First-principles data

## PdCd (space group Pm3̄m), on the lattice of PdIn
r2SCAN meta-GGA results
remark: doubtful
mean Fermi velocity: 8.220 10⁵ m/s

## MoAu8 (space group I4/mmm)
vdW-DF-cx results
remark: doubtful: it includes the strain energy of another functional's geometry
energy of formation: 0.18 eV/atom

## C₆H₂F₄O₂ (space group P2₁/c), +1% biaxial strain in the (010) plane
GLLB-SC results
remark: doubtful
hole mass (harmonic mean over directions): 8.649 m_e

## C₆H₈FNTe₂ (space group P4₁)
DFT-LDA results
calculated smallest direct gap: 1.606 eV